Calculated properties

compound  symmetry  case  functional  isotropic ⁷Li hyperfine coupling a [MHz]  axial ⁷Li hyperfine coupling b (A∥ = a + 2b) [MHz]  quadrupole coupling eQVzz/h of ⁷Li [MHz]  net spin on the atom (in its Voronoi cell) [electrons]
wurtzite GaN  P6₃mc, no. 186  (In_Ga–Li_Ga) defect complex, charge 0, spin 1, about C1 symmetry, nucleus: Li with 4 N at 1.91 to 2.26 Å, part of the defect, 2.26 Å from the atom with the most spin  PBEsol on HSE06 geometries  -5.29  -0.69  0.28  0.038